Calculated properties

Within r²SCAN, Mn2Ni2Nb2O9 in P-3c1, no. 165 is found to have a net magnetic moment μ of 0.0 Bohr magnetons per atom.